r2SCAN+rVV10 gives AlN in the NaCl (B1) structure containing 16.7% beryllium and 16.7% zirconium on the metal sites (stress-free, Al32Be8Zr8N48 SQS supercell, one configuration) an effective coordination number of N of 4.9 and a mean bond length of N of 2.000 Å. r2SCAN+rVV10 gives layered hexagonal phase of GaN containing magnesium at 16.7% and silicon at 16.7% of the cation sites, constrained to stay flat (wz (0001) in-plane lattice, ε_∥ = +2%, 1 SQS, Ga32Mg8Si8N48) an effective coordination number of N of 3.3 and a mean bond length of N of 1.870 Å. r2SCAN+rVV10 gives monoclinic (P21/c) ZrO2 with V on 3.12% of the cation sites and N on 1.56% of the anion sites (stress-free, one quasi-random Zr31VO63N cell) an effective coordination number of N of 1.0 and a mean bond length of N of 1.620 Å. r2SCAN+rVV10 gives GaN in the NaCl (B1) structure containing 8.33% magnesium and 4.17% tantalum on the metal sites (stress-free, Ga42Mg4Ta2N48 SQS supercell, one configuration) an effective coordination number of N of 5.9 and a mean bond length of N of 2.111 Å. r2SCAN+rVV10 gives layered hexagonal phase of GaN containing beryllium at 16.7% and titanium at 16.7% of the cation sites, constrained to stay flat (stress-free, Ga32Be8Ti8N48 SQS supercell, one configuration) an effective coordination number of N of 3.4 and a mean bond length of N of 1.899 Å. r2SCAN+rVV10 predicts that monoclinic (P21/c) Hf0.5Zr0.5O2 with N on 3.12% of the anion sites and compensating vacancies on 1.56% of the O sites (clamped to the polar phase's (111) plane at -2% biaxial strain, in its own lowest orientation, one quasi-random Hf16Zr16O61N2 cell) (remark: the monoclinic phase is strongly distorted) has an effective coordination number of N of 3.8 and a mean bond length of N of 2.126 Å. r2SCAN+rVV10 predicts that layered hexagonal phase of AlN containing magnesium at 16.7% and germanium at 16.7% of the cation sites, constrained to stay flat (stress-free, Al32Mg8Ge8N48 SQS supercell, one configuration) has an effective coordination number of N of 4.5 and a mean bond length of N of 1.959 Å. r2SCAN+rVV10 predicts that Mg/W co-doped zinc-blende AlN (12.5% Mg and 4.17% W, as fractions of cation sites) (stress-free, Al40Mg6W2N48 SQS supercell, one configuration) has an effective coordination number of N of 3.8 and a mean bond length of N of 1.904 Å. r2SCAN+rVV10 gives cation-substituted wurtzite AlN with 25 Mg and 25 Hf atoms per 100 cation sites and the dopants filling whole columns normal to the basal plane (σ = 0, Al24Mg12Hf12N48 supercell) an effective coordination number of N of 3.8 and a mean bond length of N of 1.972 Å.